DFT results

Crystal  Method  Result
Fd-3m LaMg2(111) on P21/m Pt6Si5(001)  r²SCAN+rVV10  work of interfacial separation 3.47 J m⁻²; smallest cross-interface atomic separation 2.66 angstrom; contact potential difference Φ(LaMg2) − Φ(Pt6Si5) -2.09 eV
SrV2O6 (001) [Pnma] deposited on Ge (110) [Fd-3m]  r²SCAN+rVV10  work of interfacial separation 0.699 J m⁻²; smallest cross-interface atomic separation 1.92 angstrom; interfacial dipole shift -0.326 eV